Calculated properties

compound	space group	case	theory	remark	result
gas-phase reaction Ge(NMe2)3(OH) → Ge(NMe2)3 + OH	-	-	CCSD(T)//PBE0-D3(BJ)	not checked against measurements	reaction enthalpy for bond cleavage at 298 K 435.3 kJ mol⁻¹
Al3Zr	Pm-3m, no. 221	vacancy on the aluminum sublattice (V_Al)	RPBE + dilute-defect thermodynamics	not checked against measurements	low-temperature effective formation energy at exact stoichiometry 0.51 eV
HBr-induced splitting of In(OH)2(H2O)-PH2 (InP model cluster) at its In–P bond under aqueous conditions	-	microsolvated by 3 additional H2O, c(preassociated etchant) = 1 mol/L, entering ligand first adds to the metal center	LC-ωPBE-D3(BJ)/SMD//B3LYP-D4	this method missed its lab check; a lower path may exist; the metal has fewer neighbors than in many solids, so may react far more easily than its film; the metal may hold too few waters; ωB97M-V's barriers on metals are below measured ones	ΔG‡ at 25 °C (maximum rise in G from the reactants or any prior minimum) 122.1 kJ mol⁻¹; log10 of the pseudo-first-order Eyring rate constant per bond in s⁻¹ at 25 °C and 1 mol/L preassociated etchant -8.6
a-InGaZnO4 cooled at a rate of 3 × 10¹² K/s	-	O atom (bonded to 2 In and 1 Ga; to 2 In, 1 Ga and 1 Zn without the defect; 2.75 Å from the defect) at interstitial H (charge -1; as H on metal; nearest metals Zn at 1.6 Å, Zn at 1.8 Å, Ga at 2.8 Å, Ga at 3.0 Å and In at 3.1 Å)	HSE06 on r2SCAN geometries	such values missed their lab check; a learned potential made the glass; usually not the lowest form at this charge	C_Q(¹⁷O) 4.72 MHz
the Ru adatom on Al/Ru-terminated CsCl-type RuAl(211)	-	ideal cut	GGA-PBEsol	not checked against measurements; its lowest form is Ru on Al's site plus Al adatom; this ideal face wouldn't be stable in equilibrium; uses lower magnetic states in which it wasn't relaxed	E_form^eff (T = 300 °C, vs. bulk crystal at exact stoichiometry) 0.11 eV
the gas-phase dissociative ionization e⁻ + ZrF4(NCMe) → ZrF3(NCMe) + F⁺ + 2 e⁻	-	NCMe: acetonitrile	ωB97M-V//ωB97X-D3(BJ)	not checked against measurements	reaction threshold energy from thermochemistry at 0 K 24.17 eV
gaseous InH(OH)	-	name: hydrido(hydroxo)indium	ωB97X-D3(BJ)	-	zero-point energy correction 0.475 eV
gas-phase dissociative ionization e⁻ + V(NEtMe)4 → V(NEtMe)3 + NEtMe⁺ (rearranged) + 2 e⁻	-	-	r2SCAN-D4//ωB97X-D3(BJ)	not checked against measurements	reaction threshold energy from thermochemistry at 0 K 8.30 eV
W(CO)6/C54-TiSi2(001), clean surface	-	coverage 0.64 × 10¹⁴ cm⁻², molecular state	r2SCAN+rVV10	the thin slab distorts; the surface is metastable, as it has a lower form; at best metastable, as a reacted form is lower in r2SCAN+rVV10	closest bonding distance of adsorbate W to surface Si 2.67 Å; closest bonding distance of adsorbate C to surface Ti 2.16 Å; closest bonding distance of adsorbate C to surface Si 1.90 Å; closest bonding distance of adsorbate O to surface Ti 1.89 Å; largest Δd(W-C) on adsorption 0.276 Å; largest Δd(C-O) on adsorption 0.255 Å
surface reaction CCO_ads → C2_ads + O_ads on single-crystal Ir(111)	-	-	r2SCAN+rVV10//rev-vdW-DF2	the same calculation in rev-vdW-DF2 missed its lab check	Ea from the adsorbed reactant 3.16 eV
gas-phase dissociative ionization e⁻ + MoOCl(OMe) → MoO(OMe) + Cl⁺ + 2 e⁻	-	-	ωB97M-V//ωB97X-D3(BJ)	not checked against measurements	reaction threshold energy from thermochemistry at 0 K 17.33 eV
hydroxylated bixbyite In2O3(111) slab carrying 3.4 bridge-bonded OH per nm²	-	band of the antisymmetric C-H stretch of CH3 bonded to Si (6 modes per cell) at the reacting site after the step O-H* + SiMe3(NMe2) → O-SiMe3* + HNMe2, computational cell 1.8 nm² in area	GGA-PBEsol	not checked against measurements; the product may have lower forms; rough, from few k-points	total in-plane IR intensity per cell (both components added) 42 km/mol
monoclinic P21/c Hf0.5Zr0.5O2 with 6.25% cation-site Cr doping and 1.56% of O sites vacant for charge compensation	-	0 GPa, Hf15Zr15Cr2O63 quasirandom supercell, single configuration	GGA-PBEsol	not checked against measurements	ΔE vs. Pca2_1 -52.3 meV per formula unit
gaseous AlH3(PMe3)	-	name: trihydrido(trimethylphosphine)aluminium	ωB97X-D3(BJ)	-	zero-point energy correction 3.681 eV
hydroxylated monoclinic ZrO2(-111) with 4.5 bridging OH nm⁻²	-	reaction Mo(PhEt)2 → Mo(PhEt)* + PhEt (Mo(PhEt)2 = bis(ethylbenzene)molybdenum), 1.33 nm² of surface per supercell	HSE06-D3(BJ)//r2SCAN+rVV10	not checked against measurements	overall energy change of reaction from isolated reactants to isolated products -0.37 eV
GaP	-	cobalt interstitial (Co_i)	DD-RSH-CAM	a lower state may be missing; a further charge may be stable; this method missed its lab check	maximum stable charge state 2 e; lower limit of the stable charge states 0.00 e
amorphous Ta2O5 with 4.7 OH per nm²	-	reaction O-H* + RuCpEt(CO)2 → O-RuEt(CO)2* + CpH (RuCpEt(CO)2 = dicarbonyl(cyclopentadienyl)(ethyl)ruthenium), 1.27 nm² cell	ωB97M-V//r2SCAN+rVV10	r2SCAN+rVV10 missed its lab check on barriers; one patch of a glass that a learned potential made; the slab has a lower form	activation barrier relative to the adsorbed state 1.89 eV; apparent barrier (transition state vs. separated reactants) 0.69 eV
wurtzite AlN with Ca on 8.33% of the cation sites and Ti on 8.33% of the cation sites	-	(0001) film at +1% biaxial strain, one quasi-random Al40Ca4Ti4N48 cell	r2SCAN+rVV10	-	mean BEC of N perpendicular to c -2.63 e; mean Born dynamical charge of N along [0001] or [001] (c axis) -2.81 e
Rh(CH2CHCH2)(a) → Rh(a) + CH2CHCH2(a) on the (211) face of rhodium	-	-	harmonic transition-state theory on rev-vdW-DF2	this method missed its lab check on barriers; no saddle was found on the path	log₁₀ of the forward rate constant kf (s⁻¹) at 200 °C 12.5; log₁₀ of the forward rate constant kf (s⁻¹) at 300 °C 12.7; log₁₀ of the forward rate constant kf (s⁻¹) at 400 °C 12.9; log10 kb (s⁻¹ per site, unit coverages) at 300 °C 11.6
gas-phase reaction between MoOCl3 and BH3 yielding the addition product MoH(BH2O)Cl3	-	-	PBE0-D3(BJ)//ωB97X-D3(BJ)	not checked against measurements; part of the path wasn't followed, so the barrier may be higher	transition-state enthalpy at 298 K (relative to the separated reactants, doublet path, step 2 of 2) -28.7 kJ/mol
first transition state in the aqueous cleavage of the Si-H bond of Si(SiH3)(PH2)(OH)-H (a cluster model of silicon with phosphorus) by OH⁻	-	3 further explicit waters, etchant at 1 mol/L, associative path; at this point: Si-O forms and H transfer	B3LYP-D4/C-PCM	-	interatomic distance r(Si-H) for the bond to the departing group 1.507 Å; magnitude of the imaginary wavenumber 131 cm-1; incipient Si–O bond length 2.453 Å; ∠(incoming group···central atom–leaving group) 175 deg
single Ru adatom on Ru(0001) with 1.5% in-plane biaxial tension	-	-	r2SCAN+rVV10	-	adatom–Ru bond length (shortest) at the lowest-barrier diffusion transition state 2.37 Å; elevation above the unadsorbed surface's outermost atom at the activated state of the easiest hop 1.82 Å; Bader partial charge at the lowest-barrier hop's transition state 0.01 e; magnitude of the Hirshfeld atomic spin population N↑ − N↓ of the adatom at the easiest hop's saddle point 1.88 Bohr magnetons
amorphous In-Ga-Zn oxide (In:Ga:Zn = 3:1:1)	-	O atom (neighbours Ga at 1.84 Å (which has 4 O), Zn at 1.97 Å (4 O), In at 2.21 Å (6 O)), defect-free, quenched sample 3, 1 eV broadening, energy scale calibrated to ZnO's measured peak	LAK with a full core hole on r2SCAN geometries	not checked against measurements; a learned potential made the glass	O K-edge XAS peak cross-section (1st of 4 peaks) 1.00 Mb; peak absorption cross section at the oxygen K edge (2nd peak out of 4) 0.72 Mb; absolute height of the 3rd of 4 oxygen K-edge absorption peaks 0.71 Mb; σ_abs at the 4th of 4 O K-edge maxima 0.62 Mb
solid Ti(C6H6NO)2(NMe2)2 (C6H6NO has SMILES Cc1cccc([O-])n1)	-	molecular crystal in the P-1 structure, primitive cell of 2 formula units	rev-vdW-DF2	-	calculated density 1.348 g/cm^3